## ZnInGaO4 (space group R3m), Pb on In's site
DFT-r2SCAN results
remark: this charge state isn't settled
QTAIM charge of the Pb atom with the defect in the +1 charge state: 2.14 e
QTAIM charge of the Pb atom with the defect in the -1 charge state: 1.38 e

## ZB GaAs, Pb_{Ga}
DFT-r2SCAN results
QTAIM charge of the Pb atom with the defect in the +1 charge state: 0.60 e
QTAIM charge of the Pb atom with the defect in the 0 charge state: 0.57 e

## CuAu-ordered Ga₀.₅Al₀.₅As (space group No. 115), Pb_{Ga}, ordered phase of the alloy
DFT-r2SCAN results
QTAIM charge of the Pb atom with the defect in the +1 charge state: 0.61 e
QTAIM charge of the Pb atom with the defect in the 0 charge state: 0.59 e
QTAIM charge of the Pb atom with the defect in the -1 charge state: 0.59 e

## β-PbF₂ (111) surface, top Pb atom (originally bonded to 7 F) carrying 1 OCH3 (the surface has 1 F fewer), 1.35 nm² surface cell
r2SCAN+rVV10 results
Bader atomic charge of Pb: 1.51 e
Σq_Bader over the ligands: -0.71 e
outward shift of the Pb atom: 0.06 Å
shortest lead–surface bond length: 2.25 Å
number of remaining Pb–surface bonds: 4

## 3C-SiC (space group No. 216), Pb_{C}
DFT-r2SCAN results
QTAIM charge of the Pb atom with the defect in the +1 charge state: -1.27 e
QTAIM charge of the Pb atom with the defect in the 0 charge state: -1.64 e

## rutile TiO2 (space group P42/mnm), Pb on Ti's site
DFT-r2SCAN results
remark: this charge state isn't settled
QTAIM charge of the Pb atom with the defect in the +2 charge state: 2.27 e

## HfO2 (space group Pca21), Pb on Hf's site
DFT-r2SCAN results
QTAIM charge of the Pb atom with the defect in the 0 charge state: 2.22 e
QTAIM charge of the Pb atom with the defect in the -2 charge state: 1.43 e

## zinc-blende GeSi (space group F-43m), Pb on Ge's site
DFT-r2SCAN results
QTAIM charge of the Pb atom with the defect in the 0 charge state: -0.13 e

## B-Ta₂O₅, Pb_{Ta}
DFT-r2SCAN results
QTAIM charge of the Pb atom with the defect in the +1 charge state: 2.27 e
QTAIM charge of the Pb atom with the defect in the -1 charge state: 2.30 e
QTAIM charge of the Pb atom with the defect in the -3 charge state: 1.51 e